Calculated properties

When the reaction CHC* → C2* + H* on Si-terminated IrSi(011) (axes b < a < c) is calculated with harmonic transition-state theory on r²SCAN+rVV10//rev-vdW-DF2 (remark: the same calculation in rev-vdW-DF2 missed its lab check on barriers), the log₁₀ of the forward rate constant k_f (s⁻¹) at 200 °C is -8.0, the log₁₀ of the forward rate constant k_f (s⁻¹) at 300 °C is -4.2, the log₁₀ of the forward rate constant k_f (s⁻¹) at 400 °C is -1.6 and the log10 of the reverse rate constant in s⁻¹ at 300 °C, per site at unit coverages is 2.1. We ran harmonic transition-state theory on r²SCAN+rVV10//rev-vdW-DF2 on the elementary step SiHF3* → SiF3* + H* over the silicon-terminated (021) facet of C49-phase TiSi2 (axis convention a < c < b) (remark: the same calculation in rev-vdW-DF2 missed its lab check on barriers; the saddle is mainly another motion than the bond's breaking) and found that its log₁₀ of the forward rate constant k_f (s⁻¹) at 200 °C is 9.7, its log₁₀ of the forward rate constant k_f (s⁻¹) at 300 °C is 10.0, its log₁₀ of the forward rate constant k_f (s⁻¹) at 400 °C is 10.2, its log10 of the reverse rate constant in s⁻¹ at 300 °C, per site at unit coverages is 2.3 and its base-10 logarithm of the reactive sticking coefficient at 300 °C is -3.4. When the reaction Ru(Me-amd)2* + O* → Ru(Me-amd)* + CH3NC(CH3)(O)NCH3* on Ru(10-15) (Me-amd: N,N'-dimethylacetamidinate) is calculated with harmonic transition-state theory on r²SCAN+rVV10//rev-vdW-DF2 (remark: the same calculation in rev-vdW-DF2 missed its lab check on barriers; the saddle is only one stage's, and another may be higher; the barrier may be too low, as DFT didn't follow the whole path; the barrier may be far too high, as the path may not begin at the reactant's lowest pose; DFT didn't follow the whole path), the 200 °C forward rate constant per site at unit coverages, log10(k/s⁻¹) is -8.6, the 300 °C forward rate constant per site at unit coverages, log10(k/s⁻¹) is -5.0, the 400 °C forward rate constant per site at unit coverages, log10(k/s⁻¹) is -2.4 and the log10 of the reverse rate constant in s⁻¹ at 300 °C, per site at unit coverages is 3.1. When SiBr2Cl2(ads) → SiBr2Cl(ads) + Cl(ads) on hexagonal MoSi2(10-11) (Si termination) is calculated with harmonic transition-state theory on RPBE//rev-vdW-DF2 (remark: the reactant is unbound in this method, so this means little), the log₁₀ of the forward rate constant k_f (s⁻¹) at 200 °C is 1.6, the log₁₀ of the forward rate constant k_f (s⁻¹) at 300 °C is 3.5 and the log₁₀ of the forward rate constant k_f (s⁻¹) at 400 °C is 4.8. When the elementary step MoI* → Mo* + I* on Mo(110) in the presence of 14.3 preadsorbed Si* per nm² (A = 1.12 nm²) is calculated with harmonic transition-state theory on RPBE//rev-vdW-DF2 (remark: the surface itself rearranges; an adsorbed state may be short-lived; the layer rearranges into a higher form than its reference, and a lower one may exist), the log₁₀ of the forward rate constant k_f (s⁻¹) at 200 °C is 8.8, the log₁₀ of the forward rate constant k_f (s⁻¹) at 300 °C is 9.6 and the log₁₀ of the forward rate constant k_f (s⁻¹) at 400 °C is 10.2. When CH3CCH* → CH3CC* + H* on Co(0001) is calculated with harmonic transition-state theory on optB88-vdW//rev-vdW-DF2 (remark: the same calculation in rev-vdW-DF2 missed its lab check on barriers), the log₁₀ of the forward rate constant k_f (s⁻¹) at 200 °C is 4.8, the log₁₀ of the forward rate constant k_f (s⁻¹) at 300 °C is 6.3, the log₁₀ of the forward rate constant k_f (s⁻¹) at 400 °C is 7.4, the log10 of the reverse rate constant in s⁻¹ at 300 °C, per site at unit coverages is 7.6 and the base-10 logarithm of the reactive sticking coefficient at 300 °C is 0.0. When the reaction CH3NHCH2CH* → CH3NCH2CH* + H* on Ni/Si-terminated NiSi(111) is calculated with harmonic transition-state theory on optB88-vdW//rev-vdW-DF2 (remark: the same calculation in rev-vdW-DF2 missed its lab check on barriers; the surface itself rearranges; the barrier may be far too high, as the path may not begin at the reactant's lowest pose), the log₁₀ of the forward rate constant k_f (s⁻¹) at 200 °C is 4.4, the log₁₀ of the forward rate constant k_f (s⁻¹) at 300 °C is 5.9, the log₁₀ of the forward rate constant k_f (s⁻¹) at 400 °C is 7.0 and the log10 of the reverse rate constant in s⁻¹ at 300 °C, per site at unit coverages is -0.4. When the reaction AlH3(N(CH3)3)* → AlH2(N(CH3)3)* + H* on Al-terminated RuAl(100) precovered with 2.5 acac per nm² (1.61 nm² cell, acac: acetylacetonate) is calculated with harmonic transition-state theory on RPBE//rev-vdW-DF2 (remark: may be too fast, as any rise to the separated fragments isn't counted; the reactant is unbound in this method, so this means little), the log₁₀ of the forward rate constant k_f (s⁻¹) at 200 °C is 4.7, the log₁₀ of the forward rate constant k_f (s⁻¹) at 300 °C is 6.2 and the log₁₀ of the forward rate constant k_f (s⁻¹) at 400 °C is 7.3. We ran harmonic transition-state theory on optB88-vdW//rev-vdW-DF2 on AlH3F* → AlH2F* + H* on W(110) (remark: the same calculation in rev-vdW-DF2 missed its lab check on barriers) and found that its log₁₀ of the forward rate constant k_f (s⁻¹) at 200 °C is 12.5, its log₁₀ of the forward rate constant k_f (s⁻¹) at 300 °C is 12.6, its log₁₀ of the forward rate constant k_f (s⁻¹) at 400 °C is 12.7 and its log10 of the reverse rate constant in s⁻¹ at 300 °C, per site at unit coverages is 10.8. When H2* + Cl* → HCl* + H* on the aluminum-terminated (110) surface of Al3Ti is calculated with harmonic transition-state theory on r²SCAN+rVV10//rev-vdW-DF2 (remark: the same calculation in rev-vdW-DF2 missed its lab check on barriers; DFT didn't follow the whole path), the 200 °C forward rate constant per site at unit coverages, log10(k/s⁻¹) is -3.4, the 300 °C forward rate constant per site at unit coverages, log10(k/s⁻¹) is -1.2, the 400 °C forward rate constant per site at unit coverages, log10(k/s⁻¹) is 0.4 and the log10 of the reverse rate constant in s⁻¹ at 300 °C, per site at unit coverages is 10.4. When the reaction Ta((CH3)3CN)(NH)* → Ta((CH3)3CNH)N* on N-terminated ε-TaN(10-11) is calculated with harmonic transition-state theory on optB88-vdW//rev-vdW-DF2 (remark: the same calculation in rev-vdW-DF2 missed its lab check on barriers), the log₁₀ of the forward rate constant k_f (s⁻¹) at 200 °C is -7.7, the log₁₀ of the forward rate constant k_f (s⁻¹) at 300 °C is -4.0, the log₁₀ of the forward rate constant k_f (s⁻¹) at 400 °C is -1.4 and the log₁₀ of the backward rate constant k_b (s⁻¹) at 300 °C is -1.9. When the reaction Ir(hfac)(CO)2* + O* → Ir(CO)2* + CF3C(O)2CHC(CF3)O* on Ir(111) (hfac: hexafluoroacetylacetonate) is calculated with harmonic transition-state theory on rev-vdW-DF2 (remark: this method missed its lab check on barriers; only an estimate, as no saddle converged), the 200 °C forward rate constant per site at unit coverages, log10(k/s⁻¹) is -9.1, the 300 °C forward rate constant per site at unit coverages, log10(k/s⁻¹) is -4.9, the 400 °C forward rate constant per site at unit coverages, log10(k/s⁻¹) is -2.0 and the log10 of the reverse rate constant in s⁻¹ at 300 °C, per site at unit coverages is -2.7. We ran harmonic transition-state theory on r²SCAN+rVV10//rev-vdW-DF2 on Al(CH3)ClF* → AlClF* + CH3* on Al/Ir-terminated IrAl(110) (remark: the same calculation in rev-vdW-DF2 missed its lab check on barriers; an earlier saddle may be higher) and found that its log₁₀ of the forward rate constant k_f (s⁻¹) at 200 °C is 8.9, its log₁₀ of the forward rate constant k_f (s⁻¹) at 300 °C is 9.6, its log₁₀ of the forward rate constant k_f (s⁻¹) at 400 °C is 10.1, its log10 of the reverse rate constant in s⁻¹ at 300 °C, per site at unit coverages is 7.9 and its base-10 logarithm of the reactive sticking coefficient at 300 °C is 0.0. We ran harmonic transition-state theory on optB88-vdW//rev-vdW-DF2 on SiH2F* → SiHF* + H* on the Si-terminated Mo5Si3(110) surface (remark: the same calculation in rev-vdW-DF2 missed its lab check on barriers; the barrier may be too low, as DFT didn't follow the whole path) and found that its log₁₀ of the forward rate constant k_f (s⁻¹) at 200 °C is 6.0, its log₁₀ of the forward rate constant k_f (s⁻¹) at 300 °C is 7.2, its log₁₀ of the forward rate constant k_f (s⁻¹) at 400 °C is 8.0 and its log10 of the reverse rate constant in s⁻¹ at 300 °C, per site at unit coverages is 6.5. We ran harmonic transition-state theory on rev-vdW-DF2 on the formation of Mo(NH)Br* and H* from Mo(NH2)Br* on the Mo/N-terminated β-Mo2N(001) slab (remark: this method missed its lab check on barriers; the program warned about an electronic state) and found that its log₁₀ of the forward rate constant k_f (s⁻¹) at 200 °C is 2.9, its log₁₀ of the forward rate constant k_f (s⁻¹) at 300 °C is 4.8 and its log₁₀ of the forward rate constant k_f (s⁻¹) at 400 °C is 6.1. When the reaction RhH(PF3)4* + H* → Rh(PF3)4* + H2* on Si-terminated MnP-type RhSi(011) (axes b < a < c) is calculated with harmonic transition-state theory on optB88-vdW//rev-vdW-DF2 (remark: the same calculation in rev-vdW-DF2 missed its lab check on barriers), the 200 °C forward rate constant per site at unit coverages, log10(k/s⁻¹) is 6.5, the 300 °C forward rate constant per site at unit coverages, log10(k/s⁻¹) is 7.4, the 400 °C forward rate constant per site at unit coverages, log10(k/s⁻¹) is 8.1 and the log10 of the reverse rate constant in s⁻¹ at 300 °C, per site at unit coverages is 3.2. When *SiBrN(CH3)2 → *N(CH3)2 + *SiBr on the Si-terminated (110) facet of Mo3Si is calculated with harmonic transition-state theory on r²SCAN+rVV10//rev-vdW-DF2 (remark: the same calculation in rev-vdW-DF2 missed its lab check on barriers), the log₁₀ of the forward rate constant k_f (s⁻¹) at 200 °C is 6.6, the log₁₀ of the forward rate constant k_f (s⁻¹) at 300 °C is 7.9, the log₁₀ of the forward rate constant k_f (s⁻¹) at 400 °C is 8.8 and the log10 of the reverse rate constant in s⁻¹ at 300 °C, per site at unit coverages is 10.1. We ran harmonic transition-state theory on optB88-vdW//rev-vdW-DF2 on SiClI* → SiCl* + I* on the Si-terminated NiSi2(111) surface (remark: the same calculation in rev-vdW-DF2 missed its lab check on barriers; no saddle, as the path falls straight to the products) and found that its log₁₀ of the forward rate constant k_f (s⁻¹) at 200 °C is 12.7, its log₁₀ of the forward rate constant k_f (s⁻¹) at 300 °C is 12.6, its log₁₀ of the forward rate constant k_f (s⁻¹) at 400 °C is 12.6 and its log10 of the reverse rate constant in s⁻¹ at 300 °C, per site at unit coverages is 10.6. We ran harmonic transition-state theory on RPBE//rev-vdW-DF2 on the reaction Ti(N(CH3)2)2* + H* → Ti(N(CH3)2)* + HN(CH3)2* on Al-terminated γ-TiAl(110) (remark: may include the slab's own magnetism; the saddle is only one stage's, and another may be higher; DFT didn't follow the whole path) and found that its 200 °C forward rate constant per site at unit coverages, log10(k/s⁻¹) is -1.9, its 300 °C forward rate constant per site at unit coverages, log10(k/s⁻¹) is 0.9 and its 400 °C forward rate constant per site at unit coverages, log10(k/s⁻¹) is 2.8. We ran harmonic transition-state theory on rev-vdW-DF2 on the reaction SiClCH3* → CH3* + SiCl* on Ni-terminated δ-Ni2Si(100) (axes b < a < c) (remark: this method missed its lab check on barriers) and found that its log₁₀ of the forward rate constant k_f (s⁻¹) at 200 °C is 4.8, its log₁₀ of the forward rate constant k_f (s⁻¹) at 300 °C is 6.2, its log₁₀ of the forward rate constant k_f (s⁻¹) at 400 °C is 7.2 and its log10 of the reverse rate constant in s⁻¹ at 300 °C, per site at unit coverages is 9.9. When the reaction Al(acac)I2* → Al(acac)I* + I* on Al/Ni-terminated NiAl(110) (acac: acetylacetonate) is calculated with harmonic transition-state theory on rev-vdW-DF2 (remark: this method missed its lab check on barriers), the log₁₀ of the forward rate constant k_f (s⁻¹) at 200 °C is 10.2, the log₁₀ of the forward rate constant k_f (s⁻¹) at 300 °C is 10.6, the log₁₀ of the forward rate constant k_f (s⁻¹) at 400 °C is 10.9, the log10 of the reverse rate constant in s⁻¹ at 300 °C, per site at unit coverages is -0.2 and the base-10 logarithm of the reactive sticking coefficient at 300 °C is -0.8. When SiBrCH3(ads) → CH3(ads) + SiBr(ads) on Si-terminated t-WSi2(112) is calculated with harmonic transition-state theory on RPBE//rev-vdW-DF2 (remark: a much lower path may exist), the log₁₀ of the forward rate constant k_f (s⁻¹) at 200 °C is -1.9, the log₁₀ of the forward rate constant k_f (s⁻¹) at 300 °C is 0.6, the log₁₀ of the forward rate constant k_f (s⁻¹) at 400 °C is 2.4 and the log10 of the reverse rate constant in s⁻¹ at 300 °C, per site at unit coverages is -1.9. When CH3OH* → CH2OH* + H* on the Si-terminated CoSi2(111) surface is calculated with harmonic transition-state theory on rev-vdW-DF2 (remark: this method missed its lab check on barriers), the log₁₀ of the forward rate constant k_f (s⁻¹) at 200 °C is -1.2, the log₁₀ of the forward rate constant k_f (s⁻¹) at 300 °C is 1.0, the log₁₀ of the forward rate constant k_f (s⁻¹) at 400 °C is 2.6, the log10 of the reverse rate constant in s⁻¹ at 300 °C, per site at unit coverages is 1.9 and the base-10 logarithm of the reactive sticking coefficient at 300 °C is -10.7. We ran harmonic transition-state theory on RPBE//rev-vdW-DF2 on the reaction Cu(cod)* + O* → Cu(cyclo[CH2CH2CHCHCH2CHCHCH])* + OH* on Cu(111) (cod: 1,5-cyclooctadiene) (remark: a lower minimum lies just before the saddle) and found that its 200 °C forward rate constant per site at unit coverages, log10(k/s⁻¹) is 5.5, its 300 °C forward rate constant per site at unit coverages, log10(k/s⁻¹) is 6.8 and its 400 °C forward rate constant per site at unit coverages, log10(k/s⁻¹) is 7.7. When the reaction Rh(MeCp)* → Rh* + (MeCp)* on Rh(211) is calculated with harmonic transition-state theory on optB88-vdW//rev-vdW-DF2 (remark: the same calculation in rev-vdW-DF2 missed its lab check on barriers), the log₁₀ of the forward rate constant k_f (s⁻¹) at 200 °C is 7.5, the log₁₀ of the forward rate constant k_f (s⁻¹) at 300 °C is 8.3, the log₁₀ of the forward rate constant k_f (s⁻¹) at 400 °C is 9.0 and the log10 of the reverse rate constant in s⁻¹ at 300 °C, per site at unit coverages is 9.1. When the surface reaction Hf(NH)Br_ads → Hf(NH)_ads + Br_ads on HfN(100), Hf/N termination is calculated with harmonic transition-state theory on r²SCAN+rVV10//rev-vdW-DF2 (remark: the same calculation in rev-vdW-DF2 missed its lab check on barriers; the program warned about an electronic state), the log₁₀ of the forward rate constant k_f (s⁻¹) at 200 °C is 3.0, the log₁₀ of the forward rate constant k_f (s⁻¹) at 300 °C is 4.7, the log₁₀ of the forward rate constant k_f (s⁻¹) at 400 °C is 5.9 and the log10 of the reverse rate constant in s⁻¹ at 300 °C, per site at unit coverages is 11.3. We ran harmonic transition-state theory on RPBE//rev-vdW-DF2 on the reaction TiI* + H* → Ti* + HI* on N/Ti-terminated TiN(100) (remark: no saddle, and the path may rise further) and found that its 200 °C forward rate constant per site at unit coverages, log10(k/s⁻¹) is -11.5, its 300 °C forward rate constant per site at unit coverages, log10(k/s⁻¹) is -7.1 and its 400 °C forward rate constant per site at unit coverages, log10(k/s⁻¹) is -4.0. We ran harmonic transition-state theory on RPBE//rev-vdW-DF2 on the surface reaction N2_ads → 2 N_ads at the Co/Si-terminated (100) surface of CoSi and found that its log₁₀ of the forward rate constant k_f (s⁻¹) at 200 °C is -19.9, its log₁₀ of the forward rate constant k_f (s⁻¹) at 300 °C is -14.4, its log₁₀ of the forward rate constant k_f (s⁻¹) at 400 °C is -10.5, its log10 of the reverse rate constant in s⁻¹ at 300 °C, per site at unit coverages is -1.9 and its base-10 logarithm of the reactive sticking coefficient at 300 °C is -25.0. When the reaction SiHCl* → SiH* + Cl* on Ru/Si-terminated CsCl-type RuSi(110) is calculated with harmonic transition-state theory on RPBE//rev-vdW-DF2 (remark: the saddle has no imaginary mode on a rigid slab), the log₁₀ of the forward rate constant k_f (s⁻¹) at 200 °C is 4.7, the log₁₀ of the forward rate constant k_f (s⁻¹) at 300 °C is 6.0, the log₁₀ of the forward rate constant k_f (s⁻¹) at 400 °C is 7.0 and the log10 of the reverse rate constant in s⁻¹ at 300 °C, per site at unit coverages is 12.3. When the reaction Pt(acac)* → Pt* + acac* on Pt(111) (acac: acetylacetonate) is calculated with harmonic transition-state theory on rev-vdW-DF2 (remark: this method missed its lab check on barriers), the log₁₀ of the forward rate constant k_f (s⁻¹) at 200 °C is 4.2, the log₁₀ of the forward rate constant k_f (s⁻¹) at 300 °C is 5.7, the log₁₀ of the forward rate constant k_f (s⁻¹) at 400 °C is 6.7 and the log10 of the reverse rate constant in s⁻¹ at 300 °C, per site at unit coverages is 11.7. We ran harmonic transition-state theory on RPBE//rev-vdW-DF2 on the reaction Sc(MeCp)2* → Sc(cyclo[C(CH2)CHCHCHCH])(MeCp)* + H* on Al/Sc-terminated Al3Sc(111) and found that its log₁₀ of the forward rate constant k_f (s⁻¹) at 200 °C is 2.1, its log₁₀ of the forward rate constant k_f (s⁻¹) at 300 °C is 4.0, its log₁₀ of the forward rate constant k_f (s⁻¹) at 400 °C is 5.4 and its log10 of the reverse rate constant in s⁻¹ at 300 °C, per site at unit coverages is 4.7.